crystal & symmetry & case & method & calculated lowest direct bandgap [eV] \\
\hline
BeMgSe2 & Cm & - & DFT-PBEsol & 2.771 \\
Pb7Se6Te & C2/m & (001) surface, 9.6 Å film & HISS & 1.558 \\
HgGeSe(010) surface & P21/m & 7.9 Å thick & DFT-PBEsol & 0.868 \\
CsSrBr3 & R3c & (11-20) surface, 12.5 Å film & HSEsol & 5.239 \\